{"formula": "Ca2Mg3Ag", "sg": "P63/mmc", "case": "(10-10) surface, 15.8 Å film", "xc": "HSE", "remark": "doubtful: it includes the strain energy of another functional's geometry", "surface energy per unit area [J/m^2]": 0.67}
{"formula": "Ta5As2P3", "sg": "P-6m2, no. 187", "case": "v_{Ta}× (site 3 of 3), simulation box of 30 atoms", "xc": "HSE", "D(E) averaged from about 0.4 eV below to about 0.4 eV above E_F [states/eV per atom]": 0.360}
{"formula": "MgZrPdZn", "sg": "F-43m, no. 216", "case": "Zr_{Mg}×, 32-atom simulation cell, with respect to the elemental phases", "xc": "GGA-PBEsol", "formation energy E_f [eV]": 0.61}
{"formula": "BaBi3", "sg": "Pm-3m", "case": "(311) surface, 6.1 Å film", "xc": "GGA-PBEsol", "D(E) averaged from about 0.2 eV below to about 0.2 eV above E_F [states/eV per atom]": 0.539}
{"formula": "HfNb2MoC4(010) slab", "sg": "C2/m, no. 12", "case": "slab thickness = 6.3 Å", "xc": "GGA-PBEsol", "surface energy per unit area [J/m^2]": 3.21}
{"formula": "Cd4SnS4Se(11-20) slab", "sg": "R3m, no. 160", "case": "slab thickness = 3.9 Å", "xc": "DFT-LDA", "remark": "doubtful: it includes the strain energy of another functional's geometry", "surface energy per unit area [J/m^2]": 0.45}
{"formula": "Ti3W5", "sg": "C2/m, no. 12", "case": "v_{W}× (next to 2 Ti and 12 W), in the titanium-rich limit, using a cell of 24 atoms", "xc": "GGA-PBEsol", "formation energy E_f [eV]": 4.34}
{"formula": "CoNi2Zn", "sg": "I4/mmm, no. 139", "xc": "GGA-PBEsol", "D(E) averaged from about 0.4 eV below to about 0.4 eV above E_F [states/eV per atom]": 1.112, "spin polarization around the Fermi energy [%]": -57.42, "maximum spin magnetic moment on a single atom [μB]": 1.526}
{"formula": "La3ZnN", "sg": "R-3c", "case": "(11-20) surface, 14.1 Å film", "xc": "GGA-PBEsol", "surface energy per unit area [J/m^2]": 1.00}
{"formula": "HfTa2Pt2S10", "sg": "P-1", "xc": "r²SCAN+D3(BJ)+SOC", "D(E) averaged from about 0.4 eV below to about 0.4 eV above E_F [states/eV per atom]": 0.288}
{"formula": "Ti3Ir(110) slab", "sg": "Fm-3m, no. 225", "case": "slab thickness = 11.0 Å", "xc": "r²SCAN+SOC", "D(E) averaged from about 0.2 eV below to about 0.2 eV above E_F [states/eV per atom]": 1.561}
{"formula": "NbIr", "sg": "Pmma, no. 51", "case": "Cu_{Nb} (site 2 of 2), 1 out of 12", "xc": "HSE", "substitutional energy [eV]": 1.20}
{"formula": "ZrPd4Al3(10-10) slab", "sg": "R-3m, no. 166", "case": "slab thickness = 6.3 Å", "xc": "r²SCAN", "D(E) averaged from about 0.2 eV below to about 0.2 eV above E_F [states/eV per atom]": 0.514}
{"formula": "Ga2Al3Sb4P", "sg": "Cm", "xc": "MACE-MPA-0 (machine-learned potential)", "heat of formation [eV per atom]": -0.21}
{"formula": "Cs2TaSI5", "sg": "I4mm, no. 107", "case": "Br_{S}, 1 out of 4", "xc": "PBEsol+SOC", "remark": "doubtful: the moment doesn't fit the electron count, so bands are partly filled on this k-mesh", "total magnetization of the cell [μB]": 0.508, "maximum spin magnetic moment on a single atom [μB]": 0.362, "maximum absolute local orbital moment [μB]": 0.119}
{"formula": "CdSnSb2(110) slab", "sg": "I-42d, no. 122", "case": "slab thickness = 4.6 Å", "xc": "HISS+SOC", "computed bandgap [eV]": 1.26}
{"formula": "Sc5Si3", "sg": "P6_3/mcm, no. 193", "case": "Sn_{Sc} (15-fold site), 1 out of 20", "xc": "r²SCAN", "a-axis lattice constant [angstrom]": 7.882, "cell length c [angstrom]": 5.829, "mean distance between the dopant and its 15 nearest neighbours [angstrom]": 3.298, "ΔV_atom/V_atom [%]": -0.242}
{"formula": "BaSrMgAs2(100) slab", "sg": "Cmc2_1, no. 36", "case": "slab thickness = 9.0 Å", "xc": "HISS+SOC", "VBM depth below vacuum [eV]": 3.83}
{"formula": "La6MnRu11Sb12", "sg": "Cmm2, no. 35", "xc": "GGA-PBEsol", "D(E) averaged from about 0.4 eV below to about 0.4 eV above E_F [states/eV per atom]": 0.673, "spin polarization around the Fermi energy [%]": -9.41, "maximum spin magnetic moment on a single atom [μB]": 2.624}
{"formula": "Y2IrNiAl", "sg": "Imm2, no. 44", "case": "v_{Ir}×, simulation box of 30 atoms", "xc": "r²SCAN", "D(E) averaged from about 0.4 eV below to about 0.4 eV above E_F [states/eV per atom]": 0.729}
{"formula": "K2Po(111) slab", "sg": "Fm-3m, no. 225", "case": "slab thickness = 14.3 Å", "xc": "r²SCAN+D4", "VBM depth below vacuum [eV]": 3.64}
{"formula": "Sc3SiTe2", "sg": "C2/m, no. 12", "xc": "r²SCAN", "D(E) averaged from about 0.4 eV below to about 0.4 eV above E_F [states/eV per atom]": 0.406}
{"formula": "Au4InSb3O8", "sg": "R-3m, no. 166", "xc": "r²SCAN", "conduction-band effective mass [m_0]": 0.47}
{"formula": "Rb2RhCo2S4(110) slab", "sg": "Fmmm, no. 69", "case": "slab thickness = 9.8 Å", "xc": "GGA-PBEsol", "electron affinity χ [eV]": 3.50}